Simulation summary

According to r2SCAN meta-GGA, BiGa2Sc5 (#140) has a Curie temperature of 187 K, a mean field temperature of 211 K, a Curie Weiss temperature of 211 K and a magnon bandwidth of 67 meV.
At the r2SCAN meta-GGA level, BaB2S3O13 (Pnma) (at 300 K) shows a lattice thermal conductivity within one 100 nm grain (b) of 0.85 W/(m K) and a lattice thermal conductivity within one 100 nm grain (c) of 2.5 W/(m K).
At the r2SCAN meta-GGA level, the 197Au Mössbauer spectrum of AgAu2In (#139) shows a quadrupole splitting (Au) of 0.51 mm/s, a field gradient Vzz (Au) of 4.79 ×10²¹ V/m² and a field gradient's asymmetry (Au) of 0.00.
At the r2SCAN meta-GGA level, IrO4Sr (#36) shows a field gradient Vzz (Ir) of -20.6 ×10²¹ V/m² and a field gradient's asymmetry (Ir) of 0.89.
At the r2SCAN meta-GGA level, pirquitasite (AZTS) (#82) shows a hole polaron mass of 0.71 m_e.
According to r2SCAN meta-GGA, Ba5Ge2Sb (I4/mcm) has a band centre from the valence band top (filled shells, Sb 5s) of -8.77 eV and a band centre from the valence band top (filled shells, Sb 5p) of -2.02 eV.
At the r2SCAN meta-GGA level, La4Au2In5 (P2/m) shows a field gradient Vzz (Au) of 25.9 ×10²¹ V/m², a field gradient's asymmetry (Au) of 0.24, a quadrupole coupling size (Au) of 343 MHz and a highest NQR line (Au) of 173 MHz.
According to r2SCAN meta-GGA, Fe4Pd2PtRh2 (#12) has a field gradient's asymmetry (Rh) of 0.73.
At the r2SCAN meta-GGA level, PtRh4Sc5 (#123) shows a field gradient Vzz (Pt) of -4.72 ×10²¹ V/m² and a field gradient's asymmetry (Pt) of 0.00.
At the r2SCAN meta-GGA level, gadolinium bromide tungstate (#2) (T = 300 K) shows a lattice thermal conductivity of 1.0 W/(m K), an isotopically pure lattice thermal conductivity of 1.1 W/(m K), a lattice thermal conductivity in 100 nm grains of 0.92 W/(m K), a lattice thermal diffusivity of 0.58 mm²/s and a heat capacity weighted anharmonic linewidth percent of frequency of 3.4.
At the r2SCAN+rVV10 with HSE06 band edges level, a film of orthorhombic CaZrO3(100) on orthorhombic Bi2GeO5(110) (remark: this method missed its lab check) shows a conduction offset (film less substrate) of 1.50 eV.
At the r2SCAN with HSE06 band edges level, antisite Ag on the In sublattice (Ag_In) in AgInO8S2 (#12) (growth conditions most conducive to defect formation) (remark: further charges may be stable) shows a formation energy with Fermi level in mid gap of -0.49 eV.
According to HSE06 hybrid DFT, Zr vacancy in ZrTiO4 (P2/c) has a transition level above valence band (+4/+3) of 0.69 eV, a transition level below conduction band (+4/+3) of 4.05 eV, a transition level above valence band (+3/+2) of 0.86 eV, a transition level below conduction band (+3/+2) of 3.89 eV, a transition level above valence band (+2/0) of 1.16 eV and a transition level below conduction band (+2/0) of 3.58 eV.
At the r2SCAN meta-GGA level, AgAuPt (#12) shows a quadrupole coupling size (Au) of 33.4 MHz and a highest NQR line (Au) of 17.2 MHz.
According to r2SCAN meta-GGA, Cu2Al2TeS3 (C2) (remark: signs depend on the cell's orientation) has a Pockels coefficient (r22) of 0.88 pm/V, a Pockels coefficient (r63) of 0.84 pm/V, a Pockels coefficient (r52) of 0.59 pm/V, a Pockels coefficient (r43) of 0.57 pm/V, a Pockels coefficient (r61) of 0.52 pm/V and a Pockels coefficient (r41) of 0.50 pm/V.
At the r2SCAN meta-GGA level, FLaO4Se (#12) shows a rms displacement at 298 K (O, a) of 0.136 Å, a rms displacement at 298 K (O, b) of 0.160 Å, a rms displacement at 298 K (O, c) of 0.121 Å, a rms displacement at 298 K (F, a) of 0.105 Å, a rms displacement at 298 K (F, b) of 0.269 Å and a rms displacement at 298 K (F, c) of 0.101 Å.